Simulation summary

formula & system & theory & remark & result \\
\hline
a free-standing (010) film of 2 cation layers cut from monoclinic (P21/c) Hf0.5Zr0.5O2 & Hf and Zr in alternate planes, bare & r2SCAN+rVV10 & the same calculation in HSE06 missed its lab check; it may have no barrier to the lower form; only metastable; the k-mesh can miss a band edge & ionization energy from the bulk VBM at the surface with the higher vacuum level 7.71 eV; ionisation energy from the bulk band edge (face with the lower vacuum level) 7.46 eV \\
unsupported 2-cation-layer (001) slab cleaved from ferroelectric o-ZrO$_2$ (Pca21) & polar axis c, with 2 H2O taken up on each face and 1 × (H⁺ taken off on the positive face and H⁺ added on the negative face) per 27 Å² cell & one-shot HSE06 on r2SCAN+rVV10 orbitals and geometries & not checked against measurements; sensitive to the arrangement of H; the k-mesh can miss a band edge & ionization energy I at the face with positive polarization charge 6.90 eV; ionization potential (IP) of the negative polar face 6.54 eV; electron affinity (positive polarization face) 1.21 eV; depth of the conduction band minimum below the vacuum level of the negative polar face 0.85 eV; calculated VBM–CBM gap (counting any surface states) 5.70 eV \\
unsupported 8-cation-layer (011) slab cleaved from ferroelectric o-HfO$_2$ (Pca21) & polar axis c, in-plane lattice relaxed, with areas as cut, with 1 × (OH⁻ added on the positive face and H⁺ added on the negative face) per 37 Å² cell & r2SCAN+rVV10 & the same calculation in HSE06 missed its lab check; sensitive to the arrangement of H; the k-mesh can miss a band edge & bulk-referenced ionization potential of the positively polarized surface 7.38 eV; ionization energy from the bulk VBM at the negative polar surface 6.36 eV \\